DFT results

## cubic gallium phosphide in F4̄3m, No. 216, Ni on Ga's site at the P core of the perfect 60° dislocation, Burgers vector 1/2⟨110⟩, line along ⟨110⟩, glide plane (111), core structure: glide set, with a 5/7 ring and a single period, one defect per 15.4 Å of line
DFT (r2SCAN) results
remark: not checked against measurements
transition level above the bulk valence band (0/-1, in the bulk): 0.47 eV
transition level above the bulk valence band (-1/-2, in the bulk): 1.31 eV